We ran DFT-PBEsol on CoNi3Ge2 [P4mm] and found that its reflectance at 589 nm is 56.37 %, its refractive index at 589 nm is 3.402, its extinction coefficient at 589 nm is 3.437, its refractive index at 193 nm is 1.409 and its extinction coefficient at 193 nm is 2.036.

When PbPd₅Sb [P4/mmm] is calculated with DFT (LDA), the reflectance at 589 nm is 65.66 %, the extinction coefficient at 589 nm is 4.098, the refractive index at 193 nm is 1.446 and the extinction coefficient at 193 nm is 1.768.

When Ir4CoAl5 [P4/mmm] is calculated with DFT-r2SCAN, the reflectance at 589 nm is 48.04 %, the refractive index at 589 nm is 2.905, the extinction coefficient at 589 nm is 2.667, the refractive index at 193 nm is 2.321 and the extinction coefficient at 193 nm is 1.322.

Experiment gives CuO (C2/c) a refractive index of 2.54 (extrapolated to infinite wavelength). When cupric oxide (CuO) [P3m1] is calculated with DFT-r2SCAN, the reflectance at 589 nm is 36.70 %, the refractive index at 589 nm is 1.084, the extinction coefficient at 589 nm is 1.583, the refractive index at 193 nm is 1.533 and the extinction coefficient at 193 nm is 0.442.